Simulation summary

We ran LDA on Ni10Zn3Si3 (space group Amm2, No. 38) (-0.75% biaxial strain parallel to (010)) and found that its average DOS within approximately ±0.4 eV of the Fermi level is 0.499 states/eV per atom. We ran r2SCAN on CrOsO6 (space group P4/mbm, No. 127) (under biaxial strain of +1% in the (001) plane, other dimensions fixed) and found that its average DOS within approximately ±0.4 eV of the Fermi level is 0.427 states/eV per atom, its total energy per atom referenced to zero strain is 1.758 meV/atom and its average in-plane stress (tensile positive) is 2.585 GPa. When WMo3Te8 (space group Pm, No. 6) is calculated with r2SCAN, the average DOS within approximately ±0.4 eV of the Fermi level is 0.307 states/eV per atom. When Hf5Nb2N7 (space group C2/m, No. 12) is calculated with r2SCAN, the average DOS within approximately ±0.4 eV of the Fermi level is 0.256 states/eV per atom.